Task: estimate the r²SCAN+U result for NaFeF6 (space group P42nm).
Answer: 3d orbital population per Fe atom (occupied states) 5.4, normalized first moment of the occupied Fe 3d projected density of states about the VBM -5.17 eV, 2p orbital population per F atom (occupied states) 5.5 and normalized first moment of the occupied F 2p projected density of states about the VBM -1.59 eV

Q: What does r2SCAN give for AlCu2GeY (space group I4mm)?
A: The bare conduction-electron plasma energy E_p is 5.79 eV, the unscreened plasma energy (minimum over polarisation directions) is 5.31 eV, the lowest-energy plasmon is 14.71 eV, the LSPR quality factor −ε′/ε″ (λ = 633 nm) is 0.07, the total solar absorptance of an opaque surface is 43 % and the visible transmittance T_vis at a film thickness of 10 nm is 34 %.